InSb-I / PBEsol+D3(BJ) / bulk elastic modulus 46 GPa; vs experiment: bulk modulus = 47.4 GPa (zincblende)